Calculated properties

With r2SCAN meta-GGA, we obtain for monoclinic Ca7Mg2N6 (C2/m, #12) a Fröhlich coupling constant α for electrons of 1.23, a polaron binding energy for electrons of 61 meV, an e⁻ polaron eff. mass of 0.39 m₀ and an average LO phonon energy of 49 meV.
Calculations on electrons in the conduction band of monoclinic Zn2Sn2AsP3 (C2, #5) with HSE06+SOC yield a thermoelectric power (TEP) at 900 K with doping of 1e+18 per cubic centimetre of -465 μV/K, a thermoelectric power (TEP) at 900 K with doping of 1e+19 per cubic centimetre of -300 μV/K and a thermoelectric power (TEP) at 900 K with doping of 1e+20 per cubic centimetre of -214 μV/K.
With r2SCAN and r2SCAN+rVV10, we obtain for orthorhombic BaYAgSe3 (Cmcm, #63) a static k value of 15.1.
Calculations on Ba2NbF8 (Cm) with r2SCAN meta-GGA yield an atomic volume of 15.4 Å³ per atom.
Calculations on rhombohedral Sc5SeS4 (R-3m, #166) with r2SCAN meta-GGA yield a ħω_max of 42 meV.
With r2SCAN meta-GGA, we obtain for rhombohedral Ca3Ni7B2 (R-3m, #166) an electrical resistivity along the a axis at room temperature of 36 μΩ·cm and a resistivity ρ_c at room temperature of 14 μΩ·cm.
With r2SCAN and HSE06, we obtain for K2Cu(CO3)2 (Fdd2) an elastic constant C44 of 9.7 GPa, an elastic constant C55 of 7.2 GPa and an elastic constant C66 of 27.8 GPa.
With r2SCAN and r2SCAN+rVV10, we obtain for rhombohedral GeAs2Te4 (R-3m, #166) (remark: has imaginary modes) an electronic dielectric constant of 66.3, an index of refraction of 8.14, a refractive index anisotropy (Δn) of 1.893, an electronic zero-frequency reflectivity R(0) of 0.610, an electronic polarizability volume of 43.9 Å³ per formula unit and a highest polar longitudinal optical phonon frequency of 192 1/cm.